GaAlPN (space group I-4m2, no. 119) by LDA (VWN) (remark: doubtful: it includes the strain energy of another functional's geometry) → energy of mixing from Ga2PN and Al2PN in the P4/mmm structure 11.69 meV/atom
ordered Al0.5Ga1.5PN (space group I4/mmm, no. 139) by LDA (VWN) (remark: doubtful: it includes the strain energy of another functional's geometry) → energy of mixing from Ga2PN and Al2PN in the P4/mmm structure -7.171 meV/atom